1. zircon-type LuVO4 (I4_1/amd): DFT (PBEsol) ε∞ (isotropic average) 4.494, long-wavelength index of refraction (isotropic average) 2.120, double refraction (ne − no) 0.195
2. orthorhombic Ba2WO5 (Pnma), under uniaxial strain of +2.4% in the [100] direction: r²SCAN+D3(BJ) ε∞ (isotropic average) 4.177, long-wavelength index of refraction (isotropic average) 2.044
3. KLiI2 (Cmcm): DFT (r2SCAN) ε∞ (isotropic average) 2.939, long-wavelength index of refraction (isotropic average) 1.714
4. rhombohedral Mg2In2O5 (R3m), under uniaxial strain of +1.5% in the [0001] direction: r²SCAN+D3(BJ) ε∞ (isotropic average) 3.659, long-wavelength index of refraction (isotropic average) 1.913, double refraction (ne − no) -0.055